Within r2SCAN+rVV10, Mg7Zn8AlOF31 [Cmm2] is found to have a rigidity modulus of 46 GPa and a Young's modulus of elasticity of 122 GPa. MgIn14TcO24 [P-1] was studied in r2SCAN, where its rigidity modulus equals 65 GPa and its Young's modulus of elasticity equals 173 GPa. Within r2SCAN, BaTi12Tc10Bi2 [P4/mmm] is found to have a rigidity modulus of 54 GPa and a Young's modulus of elasticity of 141 GPa. Within r2SCAN+U, Cu3Ti2Nb2O12 [Pn-3] is found to have a rigidity modulus of 113 GPa and a Young's modulus of elasticity of 292 GPa. Within r2SCAN+U, CaNi4O8 [R-3m] is found to have a rigidity modulus of 59 GPa and a Young's modulus of elasticity of 150 GPa. Mg2SnSiN4 [Pc] was studied in r2SCAN+rVV10, where its rigidity modulus equals 85 GPa and its Young's modulus of elasticity equals 217 GPa. Within r2SCAN, MgAl2SbAsSe4 [P3m1] is found to have a rigidity modulus of 14 GPa and a Young's modulus of elasticity of 36 GPa. β-CrPO4 [Cmcm] was studied in r2SCAN, where its rigidity modulus equals 89 GPa and its Young's modulus of elasticity equals 218 GPa.